DFT results

Si on Ga's site with added H near the interface of Al2O3 on cation-terminated In0.5Ga0.5As(001), depth 3.7 Å in In0.5Ga0.5As from interface 1, upper cation-terminated In0.5Ga0.5As(001)/Al2O3 interface by r²SCAN (remark: one site in one model; one charge is only metastable; the same calculation in HSE06 missed its lab check) → ε(+1/0) − E_VBM, In0.5Ga0.5As -0.28 eV